Simulation summary

rev-vdW-DF2 run on clean Si(001)-2×1, band of the bend of SiH bonded to two Cl and Ge (the higher in wavenumber of 2 such; one mode per cell) at the reacting site after the step SiH2Cl2(g) → SiHCl2* + H* (at the two atoms of one dimer (bare Ge and bare Ge)), 2.4 nm² cell (remark: the product may have lower forms) finished: ω_harm = 744 cm^-1
r2SCAN with HSE06 band edges run on ordered Sc0.125Al0.875N in Cm, C replacing Sc (C_Sc), ordered alloy, elemental reference states for all atomic chemical potentials (remark: not checked against measurements) finished: midgap formation energy = 6.22 eV, favored charge state for the Fermi level at the gap center = 1 e
ωB97M-V//PBE0-D3(BJ) run on gas-phase reaction BMe2(tBu) → BHMe2 + Me2C=CH2 (remark: this method missed its lab check) finished: HTS − H_reactants at 298 K, single step = 135.6 kJ mol⁻¹, single-step Gibbs free energy barrier at 298 K and 1 bar = 145 kJ mol⁻¹, single-step Gibbs free energy barrier at 500 K and 1 bar = 151 kJ mol⁻¹, single-step Gibbs free energy barrier at 700 K and 1 bar = 156 kJ mol⁻¹
rev-vdW-DF2//r2SCAN+rVV10 run on bare (0001) face of ruthenium, reaction Ru(dmbd)(CO)3 → Ru(dmbd)(CO)2* + CO* (Ru(dmbd)(CO)3 = tricarbonyl(2,3-dimethylbutadiene)ruthenium) at a full inhibitor layer of pyridine (bound by pyridine → pyridine*; 2.5 per nm²), supercell area of 1.57 nm² (remark: not checked against measurements; other bonds change too; the inhibitors move aside, over an unknown barrier; the top may be a constrained point on the way into the layer) finished: ETS − E(separated reactants) = 1.19 eV
r2SCAN+rVV10//rev-vdW-DF2 run on SiCl3N(C(CH3)(NCH(CH3)2))(CH(CH3)2) adsorbed on Ni/Si-terminated NiSi(111) (remark: the same calculation in rev-vdW-DF2 missed its lab check on binding energies; a lower, chelated state may have been missed) finished: G_ads (harmonic), 10 Pa, 200 °C = 0.34 eV, G_ads (harmonic), 10 Pa, 300 °C = 0.67 eV, G_ads (harmonic), 10 Pa, 400 °C = 0.99 eV
BEEF-vdW on rescaled rev-vdW-DF2 geometries run on IrAl(110) slab with one Zr atom substituted at the Al site 4.4 Å below its Al/Ir-terminated surface (remark: the same calculation in rev-vdW-DF2 missed its lab check on pure metals) finished: substitution energy E_sub (Zr on the Al site, elemental solid reference states) = 0.70 eV
r2SCAN run on low-density non-crystalline InGaZnO4 (mass density 4.75 g/cm³), Zn atom (bonded to 4 O; 2.75 Å from the defect) at an O vacancy holding one H (charge -1; as H on metal; the missing O was bonded to 1 In and 2 Ga; nearest metals Ga at 1.6 Å, Ga at 1.8 Å, In at 2.3 Å, Zn at 3.2 Å and Zn at 3.2 Å) (remark: such values missed their lab check; a learned potential made the glass; metals trap two of the electrons, and in HSE06 such forms are almost never as stable as charge +1) finished: zinc-67 quadrupolar coupling C_Q = 22.2 MHz, electric field gradient asymmetry parameter = 0.33
optB88-vdW//rev-vdW-DF2 run on CpH adsorbed on Mo/Si-terminated tetragonal MoSi2(110) (remark: the same calculation in rev-vdW-DF2 missed its lab check on binding energies) finished: G_ads (harmonic), 10 Pa, 200 °C = -0.27 eV, G_ads (harmonic), 10 Pa, 300 °C = 0.02 eV, G_ads (harmonic), 10 Pa, 400 °C = 0.31 eV
HSE06 ΔSCF on r2SCAN+rVV10 geometries run on bare α-Al2O3(0001), Si atom (bonded to 2 H and 2 Cl) of intact adsorbed SiH2Cl2, coverage 0.73 per nm² (remark: not checked against measurements; at best metastable, as a reacted form is lower) finished: Si 2p3/2 core-level shift (CLS) referenced to Si with 2 H and 2 Cl neighbors in the free SiH2Cl2 molecule = -0.19 eV
CCSD(T)//ωB97X-D3(BJ) run on AlBr2 + Br⁺ + 2e⁻ channel in the electron ionization of gas-phase AlBr3 (remark: not checked against measurements) finished: thermochemical onset at 0 K = 15.87 eV
ωB97M-V//r2SCAN+rVV10 run on CuCl (110), reaction Cu(CH3COO)* → Cu vacancy + Cu(CH3COO)(g) at a top Cu atom (originally bonded to 3 Cl), cell area 1.60 nm² (remark: not checked against measurements; the whole slab distorted, so it may not be the real surface) finished: energy to desorb the etch product = 3.12 eV
RPBE//rev-vdW-DF2 run on Ir(111) with adsorbed Ir(CO) (remark: the same calculation in rev-vdW-DF2 missed its lab check) finished: E_f (vs. Ir(s), CH4(g), H2O(g), H2(g)) = 2.38 eV
HSE06 run on interstitial H atom in the vicinity of the a-HfO2/a-In3GaZn2O8 interface, distance to interface 2 = 0.1 Å, in a-HfO2, CN(O) = 1 at q = +1, CN(Hf) = 1 and CN(In) = 1 at q = -1 (remark: one site in one model; a metastable level; its depth differs with its charge; this method missed its lab check) finished: trap energy ET − EV for the 0/-1 transition, with respect to the a-In3GaZn2O8 valence band = 1.25 eV, separation between the amorphous In3GaZn2O8 conduction-band edge and the 0/-1 trap level, EC − Et = 1.02 eV, trap energy ET − EV for the 0/-1 transition, with respect to the a-HfO2 valence band = 1.21 eV, separation between the amorphous HfO2 conduction-band edge and the 0/-1 trap level, EC − Et = 4.35 eV
RPBE-D3//r2SCAN+rVV10 run on N,N'-di-tert-butylacetamidine adsorbed on α-cristobalite SiO2(101) with 4.9 single silanols per nm², coverage 0.61 per nm², intact (remark: the same calculation in r2SCAN+rVV10 missed its lab check) finished: electronic adsorption energy ΔE_ads, exothermic negative = -1.14 eV
harmonic transition-state theory on rev-vdW-DF2 run on the reaction AlH2F* → AlHF* + H* on Al-terminated γ-TiAl(110) (remark: this method missed its lab check on barriers) finished: log10 of the reverse rate constant in s⁻¹ at 300 °C, per site at unit coverages = 9.0, log10 γ at 300 °C, γ = reaction probability per gas-surface collision = 0.0
optB88-vdW//rev-vdW-DF2 run on surface reaction CH3CH2I_ads → C2H5_ads + I_ads on single-crystal Co(0001) (remark: not checked against measurements) finished: surface reaction energy ΔE, each adsorbate in its own cell = -1.16 eV
LAK on r2SCAN geometries run on In-Ga-Zn oxide (amorphous, 3:1:2 metal atomic ratio), O atom (bonded to 2 In and 1 Zn; to 4 In without the defect; 1.78 Å from the defect) at an O vacancy (charge +2; the missing O was bonded to 3 In and 1 Zn; nearest metals Zn at 1.9 Å, In at 1.9 Å, In at 2.6 Å, In at 2.9 Å and In at 3.0 Å) (remark: such values missed their lab check; a learned potential made the glass) finished: ¹⁷O quadrupolar coupling constant C_Q = -2.95 MHz
HSE06 ΔSCF on r2SCAN geometries run on In-Ga-Zn oxide (amorphous, 4:2:3 metal atomic ratio), Ga atom (neighbours O at 1.79, 1.81, 1.87 and 1.88 Å; nearest metal Ga at 2.94 Å; 2.78 Å from the defect) at interstitial H (charge +1; as a hydroxyl; nearest metals Zn at 2.5 Å, Zn at 2.5 Å, In at 2.5 Å, Ga at 2.8 Å and Ga at 2.8 Å) (remark: not checked against measurements; a learned potential made the glass; without the cell's charged background, about 0.2 eV higher per unit of positive charge) finished: gallium 2p core-level binding energy minus its mean value in the film without defects = 0.12 eV
r2SCAN-D4//ωB97X-D3(BJ) run on gas-phase dissociative electron attachment e⁻ + Si(OMe)3(OPh) → Si(OMe)2(OPh) + OCH3⁻ (remark: not checked against measurements) finished: thermochemical onset at 0 K = 3.58 eV
LAK + Boltzmann transport with a constant mean free path run on Li2AgGe in R-3m, cell and coordinates from the r²SCAN meta-GGA (remark: the same calculation in r2SCAN missed its lab check; so anisotropic that a polycrystal's value can lie far from the mean) finished: ordinary Hall coefficient R0 at 295 K in a weak field parallel to a (negative for electron-like carriers) = 4.40 ×10⁻¹⁰ m³/C, weak-field ordinary Hall constant at 295 K for a c-axis field (positive if hole-like) = 4.07 ×10⁻¹⁰ m³/C, orientationally averaged weak-field ordinary Hall coefficient at 295 K = 4.29 ×10⁻¹⁰ m³/C
HSE06-D3//r2SCAN+rVV10 run on HfCl4 on NH2/H-terminated AlN(10-10), one NH2 per top Al and one H per top N, molecular adsorbate, areal density 1.08 nm⁻² (remark: not checked against measurements) finished: electronic adsorption energy ΔE_ads, exothermic negative = -2.46 eV
r2SCAN+rVV10 run on amorphous GeS2, one H2 molecule, at one cell's bottleneck, centred 2.71 Å from the nearest atom of the undisturbed glass, closest contact H to S 2.71 Å, at the transition state (remark: a learned potential made the glass) finished: net charge of the molecule from Bader analysis = -0.01 e, bond distance within the molecule = 0.746 Å, Δr_max of the host atoms = 0.49 Å, energy cost of deforming the glass = 0.05 eV
r2SCAN+rVV10 run on clean Si(001)-2×1, with one Sn atom just under the site, reaction GeH4(g) → GeH3* + H* (dissociative adsorption) at the two atoms of one dimer (bare Si and bare Si), 2.36 nm² cell finished: ZPE contribution to the surface reaction barrier Ea, referenced to the adsorbed reactant = -0.02 eV, ΔE_ZPE of the TS with respect to the separated reactants = 0.00 eV, ΔE_ZPE of adsorption, prior to reaction = 0.03 eV, zero-point correction to ΔE_rxn, from the separated reactants to the product = 0.05 eV
r2SCAN ΔSCF on r2SCAN+rVV10 geometries run on surface-hydroxylated bixbyite-structured In2O3(111) bearing 3.4 bridge-bonded OH per nm², C atom (in C2H5S; bonded to 2 H, C and S) of the adsorbed product of the step OH* + EtSH → SEt* + H2O, coverage = 0.56/nm2 (remark: its lab check passed, but had no case like this; the product may have lower forms) finished: C 1s XPS binding energy referred to the vacuum level of the surface before adsorption and calibrated to a single measured peak = 289.63 eV
r2SCAN+rVV10 run on a-SiCN:H with 39 at.% H (modeled as Si36N22C28H54), reaction Si-CH3 + HF → Si-F + CH4 of one molecule with one Si-CH3 bond, at one 1.85 Å bond picked for a low product, with the attacked Si bonded to 2 N and 2 C, and the leaving C to 3 H and 1 Si at angles of 108°, 110° and 114° to the bond, with the molecule beside it, before it reacts (remark: the glass is a bond-switching model) finished: Bader charge on the attacked Si atom = 2.95 e, atoms-in-molecules (AIM) net charge of the leaving carbon = -0.76 e, AIM charge on the fluorine atom from the reactant molecule = -0.80 e, net atomic charge of the transferred H from Bader analysis = 0.71 e
PBEsol run on polar orthorhombic (Pca21) ZrO2 with Ce on 12.5% of the cation sites, stress-free, one quasi-random Zr28Ce4O64 cell, single domain, axis 1 the long one and 3 along the polarization as counted from fluorite (remark: not checked against measurements) finished: elastic constant C11 = 339 GPa, elastic constant C22 = 366 GPa, elastic constant C33 = 360 GPa, elastic constant C23 = 133 GPa, elastic constant C13 = 118 GPa, elastic constant C12 = 142 GPa
r2SCAN+rVV10 run on bare (110) face of molybdenum, reaction SiH3(NiPr2) → SiH3* + NiPr2* (SiH3(NiPr2) = (diisopropylamino)silane) at a full inhibitor layer of aniline (bound by aniline → C6H6N* + ½ H2; 2.6 per nm²), supercell area of 1.54 nm² (remark: not checked against measurements; from a constrained structure, not a true saddle; the inhibitors move aside, over an unknown barrier) finished: ETS − E(separated reactants) = 4.09 eV, activation barrier from the adsorbed state = 4.68 eV, inhibitor-induced shift in transition-state energy (inhibited minus uninhibited surface, each at its best site) = 6.82 eV
B2GP-PLYP-D3(BJ)//ωB97X-D3(BJ) run on gaseous PO(OMe), name: methoxooxophosphorus (remark: not checked against measurements) finished: vertical ionization potential = 10.94 eV, adiabatic IP = 10.41 eV, EA_ad = 0.23 eV, vertical detachment energy of the anion = 0.66 eV
r2SCAN+rVV10 run on a free-standing (101) film of 8 cation layers cut from polar orthorhombic (Pca21) HfO2, polar axis c, at -1.5% biaxial strain, bare, faces named by its polarization as cut (remark: not checked against measurements; the film left that phase as it relaxed, and what it became depends on the search) finished: d_1,2 (cation layers numbered from the P+ surface) = 1.669 Å, d_2,3 (cation layers numbered from the P+ surface) = 1.986 Å, d_3,4 (cation layers numbered from the P+ surface) = 1.995 Å, d_4,5 (cation layers numbered from the P+ surface) = 1.933 Å, d_5,6 (cation layers numbered from the P+ surface) = 1.995 Å, d_6,7 (cation layers numbered from the P+ surface) = 1.987 Å
PBEsol run on tetragonal (P42/nmc) HfO2 with Mo on 6.25% of the cation sites and compensating vacancies on 3.12% of the cation sites, stress-free, one quasi-random Hf29Mo2O64 cell (remark: the same calculation in r2SCAN+rVV10 missed its lab check; the tetragonal cell is distorted, and is tetragonal only on average) finished: direction-averaged clamped-strain static permittivity = 38.1, smallest eigenvalue of the static εr tensor at zero strain change = 21.5, intermediate principal value of the clamped static dielectric tensor = 41.4, highest principal static relative permittivity at constant strain = 51.4
PBEsol run on single Ru adatom on the Cu(111) surface whose outermost layer is one-quarter Ni (remark: the same calculation in r2SCAN+rVV10 missed its lab check on metal adatoms; the added element's arrangement is assumed) finished: adsorption energy referenced to the isolated gas-phase atom (negative if bound) = -4.365 eV
ωB97X-D3(BJ) run on gaseous GeCpCl3, name: trichloro(cyclopentadienyl)germane finished: shortest central atom–ligand distance d(Ge–C) = 1.945 Å, maximum centre-to-ligand Ge–C distance = 3.579 Å, shortest central atom–ligand distance d(Ge–Cl) = 2.118 Å, maximum centre-to-ligand Ge–Cl distance = 2.130 Å, narrowest Cl–Ge–Cl angle = 107 deg, ∠(Cl–Ge–Cl)_max = 108 deg